Calculated properties

Compound & Space group & Case & Functional & Remark & Result \\
\hline
gaseous LaEt2(OH)⁻ & - & doublet, anion of: diethyl(hydroxo)lanthanum & ωB97X-D3(BJ) & - & highest Hirshfeld spin population on one ethyl ligand 0.06; integrated spin density on the OH ligand (Hirshfeld partitioning) 0.01 \\
wurtzite ZnO & P63mc & C on O's site, charge +4, C relaxed off the site, like an interstitial beside a vacancy & DFT-r2SCAN & rough, as an atom is too loosely held to be harmonic & longitudinal spring constant between carbon and its nearest oxygen atom among the neighbors of its relaxed and initial positions 99.8 eV/Å²; longitudinal spring constant between carbon and its nearest zinc atom among the neighbors of its relaxed and initial positions 2.3 eV/Å²; longitudinal force constant between C and each of the 2nd to 3rd nearest Zn atoms neighboring it or its starting site -0.2 eV/Å²; C–Zn bond-stretching force constant (4th closest Zn atom among the neighbours of C and of its original site) 0.1 eV/Å² \\
fluorinated cubic bixbyite Y$_2$O$_3$(111) (initial bridging F density 3.1 nm⁻²) at an adsorbed HF coverage of 4.1 nm⁻² & - & 1.94 nm² slab cell & r²SCAN+rVV10 & a rebuilt layer, which a real surface needn't reach; from a provisional projection & ICOHP(H-O), mean for added H bonded to 1 O -9.38 eV; avg. H-O bond order from ICOBI, added H on 1 O 0.81 \\
Pd substituting for one Ni atom at a depth of 0.2 Å in Al/Ni-terminated NiAl(110) & - & - & r²SCAN+rVV10 on rescaled rev-vdW-DF2 geometries & the same calculation in rev-vdW-DF2 missed its lab check on pure metals & E$_{sub}$ (Pd from Pd(s), Ni to FM Ni(s)) -0.76 eV; segregation energy relative to the equivalent site 4.2 Å below the surface (negative if this site is favored) -0.60 eV \\
Al(CH$_3$)$_2$Cl* → Al(CH$_3$)$_2$* + Cl* step on Al-terminated RuAl(100) at a CH$_3$ precoverage of 6.5 nm⁻² & - & slab cell with a surface area of 1.07 nm² & rev-vdW-DF2 & this method missed its lab check on clean surfaces' barriers; an adsorbed state may be short-lived; the saddle has no imaginary mode on a rigid slab; the layer rearranges into a higher form than its reference, and a lower one may exist & E$_{TS}$ − E$_{IS}$, with the adsorbed reactant as initial state 1.06 eV \\
tetragonal strontium titanate & - & pair made of a sodium-for-strontium substitution and a scandium-for-titanium substitution, charge -1, spin 1/2, about C1 symmetry, nucleus: Sr with 12 O at 2.63 to 2.88 Å, 2.87 Å from the atom with the most spin & PBEsol on HSE06 geometries & this charge is never the stable one; some of the distortion may be the host's own & ⁸⁷Sr quadrupolar coupling constant C$_Q$ 8.11 MHz; spin-up minus spin-down electron count in the atom's Voronoi cell -0.001 electrons \\
isolated slab with 4 metal-atom layers built from bulk ferroelectric Pca21 Hf$_{0.5}$Zr$_{0.5}$O$_2$ in the (001) orientation & - & polarization along the c axis, alternating Hf/Zr layers, coverage of 2 H$_2$O per 26 Å² on each surface & r²SCAN+rVV10 & not checked against measurements; includes the effect of the field from its faces' net charge; it may have no barrier to the lower form; only metastable & surface excess energy per unit area relative to the parent crystal and gaseous H$_2$O at 0 K, averaged over both sides 0.034 J m-2; relative energy (references: bulk monoclinic P21/c and free H$_2$O, 0 K) 53.4 meV per cation; E$_{rel}$ with respect to the lowest minimum located for this film 73 meV per cation \\
clean (111)-oriented Cu$_2$O surface & - & surface Cu atom (bonded to O, and to Cl of the adsorbate; 0.7 Å below the adsorbate-free surface's top heavy atom; Cu-O 1.85 Å, Cu-adsorbate Cl 2.10 Å) beside reacted SiCl4 (split into Cl3Si (on Cu and O) and Cl (on Cu)), θ = 0.81 nm⁻² & PBEsol ΔSCF on r²SCAN+rVV10 geometries & its lab check passed, but had no case like this; another termination may be more stable; the surface is metastable, as it has a lower form; includes a rearrangement of the slab; other products may be lower; less sure for a transition metal in a compound & E$_B$(Cu 2p3/2) − E$_B$(substrate Cu 2p3/2) 0.31 eV \\
an adlayer of TiCp on Si/Ti-terminated Ti5Si3(0001) & - & 1.44 nm² cell & r²SCAN+rVV10//rev-vdW-DF2 & not checked against measurements; run without spin, with rev-vdW-DF2's change with spin added; the program warned about an electronic state & average formation energy per adsorbate at a coverage of 0.7 nm⁻², relative to bulk Ti and gas-phase CH$_4$ and H$_2$ 3.80 eV; average formation energy per adsorbate at a coverage of 1.4 nm⁻², relative to bulk Ti and gas-phase CH$_4$ and H$_2$ 3.82 eV; average formation energy per adsorbate at a coverage of 2.8 nm⁻², relative to bulk Ti and gas-phase CH$_4$ and H$_2$ 3.90 eV \\
dissociation of adsorbed MoO$_2$Br$_2$ into adsorbed MoO$_2$Br and Br on O-precovered Mo(321) (10.8 O atoms per nm²) & - & slab cell with a surface area of 1.11 nm² & r²SCAN+rVV10//rev-vdW-DF2 & the same calculation in rev-vdW-DF2 missed its lab check on clean surfaces' barriers; the layer rearranges into a higher form than its reference, and a lower one may exist; the clean surface's value is doubtful & difference in gas-referenced transition-state energy between the covered and clean surfaces (covered − clean) 3.68 eV \\
(Al + Mo)-doped rutile TiO$_2$ (16-f.u. cell, Ti sites substituted with 2 Al and 1 Mo) & - & most favourable arrangement found, vanishing stress tensor, Fmm2, reference rutile cell axes with a ≤ b & DFT (LDA) & the same calculation in r2SCAN+rVV10 missed its lab check; functionals disagree on whether it's polar; undoped rutile TiO2 comes out much too soft & frequency of the soft mode polarized along a 48 cm^-1; soft-mode frequency ω$_s$ in the b direction 48 cm^-1; frequency of the soft mode polarized along c 95 cm^-1; soft-mode dielectric strength normalised to the sum over all polar phonons (E ∥ a) 0.30; soft-mode share of the b-axis lattice permittivity 0.30; fraction of the c-axis ionic permittivity due to the soft mode 0.22 \\
V_O near the a-La$_2$O$_3$/a-HfO$_2$ interface & - & 2.3 Å into the amorphous La2O3 from interface 1, total charge +1, reaction: H in the O vacancy → the vacancy + H on a nearby anion & HISS & one path at one site in one model; may include a change elsewhere in the stack; not checked against measurements & E$_a$ (forward) 2.18 eV; activation energy for the reverse reaction, E$_a$,r 0.35 eV; total-energy change from initial to final state 1.83 eV \\
amorphous InGaZnO4 with 6.9 OH per nm² & - & reaction OH* + NH3 → NH2* + H2O (surface group's replacement), 1.16 nm² cell & transition-state theory on HSE06-D3(BJ)//r²SCAN+rVV10 & not checked against measurements; a higher saddle may lie on the way; one patch of a glass that a learned potential made; the barrier may be largely the molecule's release from another site; the products lie above the transition state & common logarithm of the rate coefficient in s⁻¹ for reaction from the adsorbed state at T = 400 °C 6.0 \\
amorphous HfO2 & - & one triplet O2 molecule, at one cell's lowest site, centred 1.62 Å from the nearest atom of the undisturbed glass, closest contact O to Hf 2.27 Å & r²SCAN on r²SCAN+rVV10 geometries & not checked against measurements; a learned potential made the glass; bonds of the glass change; the search can miss sites where the gas takes an electron or reacts & incorporation energy relative to the isolated gas species (negative if bound) 2.10 eV \\
substitutional Si on the Hf site near the interface of orthorhombic Hf$_{0.5}$Zr$_{0.5}$O$_2$(100) on amorphous SiO$_2$ & - & interface 1, 4.5 Å deep in orthorhombic Hf$_{0.5}$Zr$_{0.5}$O$_2$, O coordination 7 & DFT-HSE06 & one site in one model & spin-only total magnetic moment of the supercell, charge state -2 0.00 μ_B; shortest bond length of the Si atom, to O, charge state -2 1.771 Å; atomic charge of Si in the intrinsic atomic orbital basis, charge state -2 0.81 e \\
gaseous VS2 & - & name: vanadium disulfide & G0W0@ωB97X-D3(BJ)//ωB97X-D3(BJ) & not checked against measurements & vertical ionization energy from occupied level 13 (counted from the HOMO, degenerate levels as one) 11.0 eV; vertical ionization energy from occupied level 14 (counted from the HOMO, degenerate levels as one) 19.9 eV; vertical ionization energy from occupied level 15 (counted from the HOMO, degenerate levels as one) 20.3 eV \\
InAl3P4 & P-43m & Sc on Al's site, an ordered alloy & DD-RSH-CAM & - & nearest-neighbour Sc–P distance, charge state 0 2.53 Å; off-center distance of the Sc dopant, charge state 0 0.01 Å \\
bare C-type (bixbyite) In$_2$O$_3$(111) & - & etch step *OH + *OH → *O + H2O(g) (H2O forming from OH and a neighbouring OH; once the site has reacted with 2 HBr), A$_{cell}$ = 1.78 nm² & r²SCAN+rVV10 & not checked against measurements; other bonds change too; the initial surface may have a lower form & reaction energy (to the separated products, at the best site found) 2.32 eV \\
Nd-substituted anatase TiO$_2$ with 2 Nd on the Ti sublattice and 1 vacancy on the O sublattice per 16 f.u. & - & lowest-energy ordering among those searched, stress-free, space group Pm, ideal anatase axes with a ≤ b, single domain at 0 K, strain fixed & DFT (LDA) & the same calculation in r2SCAN+rVV10 missed its lab check; the anatase cell is partly reconstructed; a very soft mode makes the permittivity uncertain along one axis; functionals give different space groups; the cell is polar, so this may be a frozen ferroelectric's response & mean zero-frequency dielectric permittivity ε(0) 55.4; static relative permittivity along the a axis 107; static permittivity ε$_b$ 36.5; static ε$_r$ along c 23.0 \\
Si3H8 adsorbed on Si-terminated CoSi2(111) precovered with 2.7 Me-amd per nm² & - & 1.49 nm² cell, Me-amd: N,N'-dimethylacetamidinate & rev-vdW-DF2 & the layer has a lower arrangement that the search missed & silicon–hydrogen bond length in the adsorbate 1.50 Å; Si–Si bond length in the adsorbate 2.35 Å \\
Mn-for-Al substitution at the coincidence-site-lattice interface of θ-CuAl$_2$(001) (Al-terminated) and α-quartz SiO$_2$(0001) (O-terminated) & - & most compressed Al site, solute density 1/1.08 nm⁻², coincidence cell 3:5, twist 15°, ε(SiO$_2$) = 3.5%, -0.4% & DFT-r2SCAN & not checked against measurements; an idealized interface, with no sites tried inside the SiO2; the partner has distorted & E$_{seg}$ relative to a substitutional site in bulk CuAl$_2$ (negative if bound) -0.02 eV \\
Ge(111) slab with a single Cl atom adsorbed on every top-layer atom & - & band of the Ge-Cl stretch of Cl bonded to Ge (9 modes per cell), 1.2 nm² per periodic cell & DFT-PBEsol & - & intensity-weighted average harmonic wavenumber 425 cm^-1 \\
gas-phase proton-transfer reaction WCl$_6$ + PH$_3$ → W(PH$_2$)Cl$_5$ + HCl & - & - & transition-state theory with Eckart tunneling on ωB97M-V//ωB97X-D3(BJ) & this method missed its lab check on rates & log₁₀ of the rate coefficient in cm³ molecule⁻¹ s⁻¹ at 100 °C in the high-pressure limit -29.7; log₁₀ of the rate coefficient in cm³ molecule⁻¹ s⁻¹ at 200 °C in the high-pressure limit -26.2; log₁₀ of the rate coefficient in cm³ molecule⁻¹ s⁻¹ at 300 °C in the high-pressure limit -23.8; log₁₀ of the rate coefficient in cm³ molecule⁻¹ s⁻¹ at 400 °C in the high-pressure limit -22.1 \\
zincblende SiGe & - & iridium-for-silicon substitution, ordered alloy, total magnetic moment 1 μB for q = 0 and 0 μB for q = -1 & DD-r²SCAN & the same atoms are lower as another defect; the spin is unsure & mass-weighted displacement ΔQ between charge states 0 and -1 3.11 amu^½ Å; largest atomic displacement between the 0 and -1 charge states 0.14 Å \\